Calculated properties

Crystal & Symmetry & System & Theory & Remark & Isotropic ¹⁷O hyperfine coupling a [MHz] & Axial ¹⁷O hyperfine coupling b (A∥ = a + 2b) [MHz] \\
\hline
HfO2 & Pca21 & Ti on Hf's site next to interstitial H, charge 0, spin 1/2, about C1 symmetry, nucleus: O with 1 Ti at 2.09 Å and 3 Hf at 2.11 to 2.21 Å, 2.09 Å from the atom with the most spin & r²SCAN on HSE06 geometries & the electron may be partly the host's own; in a test radical the isotropic part was over 25% off the all-electron value & 1.73 & -1.74 \\